{"compound": "C15 HfV2", "space_group": "#227", "method": "revPBE", "energy of formation [eV per atom]": 0.0}
{"compound": "Mo3O8Zn2", "space_group": "#186", "method": "LAK", "energy of formation [eV per atom]": -2.1}
{"compound": "Tl2O", "space_group": "R-3m", "method": "optB88-vdW", "energy of formation [eV per atom]": -0.7, "experiment": "formation enthalpy = -175.31 kJ/mol"}
{"compound": "Hg3Te4Tl2", "space_group": "#15", "method": "DFT-LDA", "energy of formation [eV per atom]": -0.1}
{"compound": "B4Cr3", "space_group": "#71", "method": "LAK", "energy of formation [eV per atom]": -0.3, "experiment": "formation enthalpy = -281.2 kJ/mol (orthorhombic, 298 K)"}
{"compound": "RuB2-type osmium diboride", "method": "r2SCAN meta-GGA", "energy of formation [eV per atom]": -0.2}
{"compound": "Pd2HfIn", "space_group": "Fm-3m", "system": "on the r2SCAN structure", "method": "RPA", "remark": "from fcc In", "energy of formation [eV per atom]": -0.8}
{"compound": "GeK4P4S12", "space_group": "#15", "method": "HSE06+D3", "energy of formation [eV per atom]": -0.8}
{"compound": "rock-salt VN", "space_group": "Fm-3m", "method": "vdW-DF3-opt2", "energy of formation [eV per atom]": -1.2, "experiment": "formation enthalpy = -52 kcal/mol, or -1.13 eV/atom (298 K)"}
{"compound": "pyrochlore silver antimonate", "method": "RPBE", "energy of formation [eV per atom]": -0.8}
{"compound": "Fe3Y", "space_group": "#166", "method": "HSE06 hybrid DFT", "energy of formation [eV per atom]": 0.0}
{"compound": "KLuW2O8", "space_group": "C2/c", "method": "revPBE", "energy of formation [eV per atom]": -2.4}